First-principles data

BaZn2GeSi (I4mm), neutral Si-on-Zn antisite, 25-atom cell, from the pure elements by r2SCAN+SOC => defect formation enthalpy ΔHf 1.18 eV
Al2BaS4 (P4/nbm), point defect Al_i^×, 28-atom cell, μi = μi(pure element) by SevenNet-0 (machine-learned potential) => defect formation enthalpy ΔHf 1.66 eV
Mo3TiSe8 (Pmm2), point defect Ti_Mo^× (site 3 of 3), 48-atom cell, μi = μi(pure element) by r2SCAN (remark: doubtful: it includes the strain energy of another functional's geometry) => defect formation enthalpy ΔHf -0.59 eV
La8Ge5Sb (I-4), point defect V_La^× (3-fold site), 28-atom cell, μi = μi(pure element) by rev-vdW-DF2 => defect formation enthalpy ΔHf 2.88 eV
PdZr2Si2 (P4/mbm), point defect Pd_Zr^×, 40-atom cell, μi = μi(pure element) by PET-MAD-S 1.6 (machine-learned potential) => defect formation enthalpy ΔHf 1.56 eV
SnCuAg2Se4 (I-4), point defect Cu_Sn^×, 32-atom cell, μi = μi(pure element) by HSE06 (remark: doubtful: it includes the strain energy of another functional's geometry) => defect formation enthalpy ΔHf 2.58 eV
In3Pd12Sb (P4/mmm), point defect V_Pd^× (site 1 of 5), 32-atom cell, μi = μi(pure element) by MACE-MPA-0 (machine-learned potential) => defect formation enthalpy ΔHf 1.09 eV
In2Pt9W (P4/mmm), point defect V_Pt^× (site 2 of 4), 24-atom cell, μi = μi(pure element) by HSE06 (remark: doubtful: it includes the strain energy of another functional's geometry) => defect formation enthalpy ΔHf 1.01 eV
Sn8Ge2S9Se (P1), point defect V_Sn^× (site 3 of 8), 40-atom cell, μi = μi(pure element) by PBEsol => defect formation enthalpy ΔHf 0.78 eV
Ba3In3Ga2 (P63/mmc), neutral In vacancy, 32-atom cell, from the pure elements by PET-OMAD-S (machine-learned potential) => defect formation enthalpy ΔHf 1.48 eV
Y3LaO6 (R3), point defect V_La^×, 70-atom cell, μi = μi(pure element) by r2SCAN+rVV10 => defect formation enthalpy ΔHf 13.21 eV
La2Cu3Ge (Fmmm), neutral Ge-on-Cu antisite (site 2 of 2), 36-atom cell, from the pure elements by r2SCAN+SOC (remark: doubtful: it includes the strain energy of another functional's geometry) => defect formation enthalpy ΔHf -1.33 eV
Lu5Si3 (P63/mcm), point defect V_Si^×, in the lutetium-rich limit, using a cell of 32 atoms by PBEsol => defect formation enthalpy ΔHf 1.19 eV
Al3Ni2Co6Rh (Fmmm), point defect Al_Co^× (next to 4 Al, 4 Co and 4 Ni), 36-atom cell, μi = μi(pure element) by MACE-MPA-0 (machine-learned potential) => defect formation enthalpy ΔHf -0.71 eV
ordered TiSi0.75Ge0.25 (P2/m), point defect V_Ge^×, 32-atom cell, μi = μi(pure element) by rMS-RPBEl (remark: doubtful: it includes the strain energy of another functional's geometry) => defect formation enthalpy ΔHf 2.16 eV
AgAu2Pd6 (C2/m), point defect V_Au^×, 36-atom cell, μi = μi(pure element) by PET-OMat-S (machine-learned potential) => defect formation enthalpy ΔHf 1.49 eV
La8As3P3N (R-3m), point defect V_La^× (6-fold site), 30-atom cell, μi = μi(pure element) by r2SCAN => defect formation enthalpy ΔHf 5.47 eV
Cd4Mg2S3Se3 (P2/m), point defect V_Mg^×, 24-atom cell, μi = μi(pure element) by r2SCAN => defect formation enthalpy ΔHf 4.53 eV
WNbS3Se, point defect Se_S^× (site 2 of 3) in a sheet, 36-atom cell, μi = μi(pure element) by PBEsol => defect formation enthalpy ΔHf 0.45 eV
CoCNO2H5Cl2 (C2/c), neutral Cl vacancy, 48-atom cell, from the pure elements by r2SCAN (remark: doubtful: it includes the strain energy of another functional's geometry) => defect formation enthalpy ΔHf 3.01 eV
SrIrRh2Ga4 (R-3m), neutral Ir vacancy, 32-atom cell, from the pure elements by BEEF-vdW (remark: doubtful: it includes the strain energy of another functional's geometry) => defect formation enthalpy ΔHf 0.59 eV
SnPb3Se4 (P-1), point defect V_Sn^×, 32-atom cell, μi = μi(pure element) by LDA (remark: doubtful: it includes the strain energy of another functional's geometry) => defect formation enthalpy ΔHf 1.67 eV
Au3Pt (Pmmm), point defect V_Au^× (next to 10 Au and 2 Pt), in the platinum-rich limit, using a cell of 32 atoms by r2SCAN+SOC (remark: doubtful: it includes the strain energy of another functional's geometry) => defect formation enthalpy ΔHf 0.86 eV
Ag14InSn (P4/mmm), neutral Ag vacancy (site 5 of 5), 32-atom cell, from the pure elements by PBEsol => defect formation enthalpy ΔHf 0.76 eV